Calculated properties

Task: estimate the r2SCAN meta-GGA result for Ba1 Cu4 Si2 [Cmmm, No. 65].
Answer: absorption of a small sphere in water (400 to 700 nm) 23 μm²/μm³ and absorption of a small sphere in water (700 to 1350 nm) 9.7 μm²/μm³

Task: estimate the r2SCAN meta-GGA result for Mg1 Sc1 Sn2 [I4/mmm, No. 139].
Answer: absorption of a small sphere in water (400 to 700 nm) 9.8 μm²/μm³ and absorption of a small sphere in water (700 to 1350 nm) 4.7 μm²/μm³

Task: estimate the r2SCAN meta-GGA result for YNb6Sn6 [P6/mmm].
Answer: absorption of a small sphere in water (400 to 700 nm) 14 μm²/μm³ and absorption of a small sphere in water (700 to 1350 nm) 4.7 μm²/μm³

Q: What does r2SCAN meta-GGA give for Al1 Ni2 Y2 [Cmmm, No. 65]?
A: The absorption of a small sphere in water (400 to 700 nm) is 19 μm²/μm³ and the absorption of a small sphere in water (700 to 1350 nm) is 5.7 μm²/μm³.

Q: What does r2SCAN meta-GGA give for Ge2 In3 Mg3 Pt1 [P-62m, No. 189]?
A: The absorption of a small sphere in water (400 to 700 nm) is 9.6 μm²/μm³ and the absorption of a small sphere in water (700 to 1350 nm) is 2.9 μm²/μm³.

Q: What does r2SCAN meta-GGA give for YGaSn2 [I4/mmm]?
A: The absorption of a small sphere in water (400 to 700 nm) is 8.3 μm²/μm³ and the absorption of a small sphere in water (700 to 1350 nm) is 3.0 μm²/μm³.

Task: estimate the r2SCAN meta-GGA result for Al4 Cu2 Hf1 Sc1 [Amm2, No. 38].
Answer: absorption of a small sphere in water (400 to 700 nm) 13 μm²/μm³ and absorption of a small sphere in water (700 to 1350 nm) 4.6 μm²/μm³

Task: estimate the r2SCAN meta-GGA result for In7 Pt2 Sc1 [I4/mmm, No. 139].
Answer: absorption of a small sphere in water (400 to 700 nm) 14 μm²/μm³ and absorption of a small sphere in water (700 to 1350 nm) 4.5 μm²/μm³

Task: estimate the r2SCAN meta-GGA result for Cu2BS3 [Cmc21].
Answer: absorption of a small sphere in water (400 to 700 nm) 3.7 μm²/μm³ and absorption of a small sphere in water (700 to 1350 nm) 23 μm²/μm³

Task: estimate the r2SCAN meta-GGA result for LaCu2Ge2 [I4/mmm].
Answer: absorption of a small sphere in water (400 to 700 nm) 15 μm²/μm³ and absorption of a small sphere in water (700 to 1350 nm) 7.0 μm²/μm³

Task: estimate the r2SCAN meta-GGA result for As1 Ni8 Si2 [Immm, No. 71].
Answer: absorption of a small sphere in water (400 to 700 nm) 22 μm²/μm³ and absorption of a small sphere in water (700 to 1350 nm) 4.3 μm²/μm³

Q: What does r²SCAN+rVV10 give for NbTe3 [Cmcm]?
A: The absorption of a small sphere in water (400 to 700 nm) is 9.0 μm²/μm³ and the absorption of a small sphere in water (700 to 1350 nm) is 6.1 μm²/μm³.

Q: What does r2SCAN meta-GGA give for Ge8 La3 Sr1 [P-4m2, No. 115]?
A: The absorption of a small sphere in water (400 to 700 nm) is 17 μm²/μm³ and the absorption of a small sphere in water (700 to 1350 nm) is 5.0 μm²/μm³.

Task: estimate the r2SCAN meta-GGA result for BaSrCa2Pt [P4/mmm].
Answer: absorption of a small sphere in water (400 to 700 nm) 44 μm²/μm³ and absorption of a small sphere in water (700 to 1350 nm) 7.6 μm²/μm³

Q: What does r2SCAN meta-GGA give for SrSc4In5 [P4/mmm]?
A: The absorption of a small sphere in water (400 to 700 nm) is 17 μm²/μm³ and the absorption of a small sphere in water (700 to 1350 nm) is 4.9 μm²/μm³.

Q: What does r2SCAN meta-GGA give for Ga7 Mg3 Pd4 [C2/m, No. 12]?
A: The absorption of a small sphere in water (400 to 700 nm) is 15 μm²/μm³ and the absorption of a small sphere in water (700 to 1350 nm) is 5.1 μm²/μm³.

Q: What does r2SCAN meta-GGA give for Ca1 Ni2 Sn1 [R-3m, No. 166]?
A: The absorption of a small sphere in water (400 to 700 nm) is 26 μm²/μm³ and the absorption of a small sphere in water (700 to 1350 nm) is 8.3 μm²/μm³.

Task: estimate the r2SCAN meta-GGA result for Au2 Sn1 Sr1 [Pnma, No. 62].
Answer: absorption of a small sphere in water (400 to 700 nm) 17 μm²/μm³ and absorption of a small sphere in water (700 to 1350 nm) 4.3 μm²/μm³

Q: What does r2SCAN meta-GGA give for ScZnIn2 [Cmcm]?
A: The absorption of a small sphere in water (400 to 700 nm) is 14 μm²/μm³ and the absorption of a small sphere in water (700 to 1350 nm) is 3.4 μm²/μm³.

Q: What does r2SCAN meta-GGA give for O1 Sc3 Zn1 [Cmcm, No. 63]?
A: The absorption of a small sphere in water (400 to 700 nm) is 24 μm²/μm³ and the absorption of a small sphere in water (700 to 1350 nm) is 7.6 μm²/μm³.

Task: estimate the r2SCAN meta-GGA result for TiVW [Imma].
Answer: absorption of a small sphere in water (400 to 700 nm) 10 μm²/μm³ and absorption of a small sphere in water (700 to 1350 nm) 3.4 μm²/μm³

Task: estimate the r2SCAN meta-GGA result for Ga1 La12 Ni6 [Im-3, No. 204].
Answer: absorption of a small sphere in water (400 to 700 nm) 18 μm²/μm³ and absorption of a small sphere in water (700 to 1350 nm) 4.4 μm²/μm³

Q: What does r²SCAN+rVV10 give for C18H16IS8 [P-1, No. 2]?
A: The absorption of a small sphere in water (400 to 700 nm) is 5.4 μm²/μm³ and the absorption of a small sphere in water (700 to 1350 nm) is 0.42 μm²/μm³.

Q: What does r2SCAN meta-GGA give for Au1 Cu1 Zn1 [I4mm, No. 107]?
A: The absorption of a small sphere in water (400 to 700 nm) is 30 μm²/μm³ and the absorption of a small sphere in water (700 to 1350 nm) is 1.4 μm²/μm³.

Task: estimate the r2SCAN meta-GGA result for Cu3 Ga4 Y1 [P4/mmm, No. 123].
Answer: absorption of a small sphere in water (400 to 700 nm) 15 μm²/μm³ and absorption of a small sphere in water (700 to 1350 nm) 4.0 μm²/μm³

Q: What does r2SCAN meta-GGA give for Zr2PdAl3 [P63/mmc]?
A: The absorption of a small sphere in water (400 to 700 nm) is 17 μm²/μm³ and the absorption of a small sphere in water (700 to 1350 nm) is 5.7 μm²/μm³.

Q: What does r2SCAN meta-GGA give for Pd5Pt2In2 [C2/m]?
A: The absorption of a small sphere in water (400 to 700 nm) is 20 μm²/μm³ and the absorption of a small sphere in water (700 to 1350 nm) is 4.6 μm²/μm³.

Task: estimate the r2SCAN meta-GGA result for Ag2 Bi2 Pd5 [C2/m, No. 12].
Answer: absorption of a small sphere in water (400 to 700 nm) 18 μm²/μm³ and absorption of a small sphere in water (700 to 1350 nm) 4.8 μm²/μm³

Q: What does r2SCAN meta-GGA give for FeB-type YNi?
A: The absorption of a small sphere in water (400 to 700 nm) is 17 μm²/μm³ and the absorption of a small sphere in water (700 to 1350 nm) is 4.8 μm²/μm³.

Task: estimate the r2SCAN meta-GGA result for Fe2 Ge2 Sm1 [I4/mmm, No. 139].
Answer: absorption of a small sphere in water (400 to 700 nm) 18 μm²/μm³ and absorption of a small sphere in water (700 to 1350 nm) 5.9 μm²/μm³

Q: What does r2SCAN meta-GGA give for Au4 Hf1 Zn2 [R-3m, No. 166]?
A: The absorption of a small sphere in water (400 to 700 nm) is 22 μm²/μm³ and the absorption of a small sphere in water (700 to 1350 nm) is 3.9 μm²/μm³.

Q: What does r2SCAN meta-GGA give for La4 Ru2 Zn1 [R-3m, No. 166]?
A: The absorption of a small sphere in water (400 to 700 nm) is 13 μm²/μm³ and the absorption of a small sphere in water (700 to 1350 nm) is 5.9 μm²/μm³.